First-principles data

amorphous InGaZnO4 of low density (5.24 g/cm³), In atom (bonded to 5 O; 3.78 Å from the defect) at interstitial H (charge -1; as a hydroxyl; nearest metals Zn at 2.3 Å, Zn at 2.6 Å, In at 2.9 Å, In at 3.0 Å and In at 3.3 Å)
functional: HSE06 on r²SCAN geometries
remark: such values missed their lab check, which had only other elements; a learned potential made the glass; metals trap two of the electrons, and in HSE06 such forms are almost never as stable as charge +1
C_Q(¹¹⁵In): -366 MHz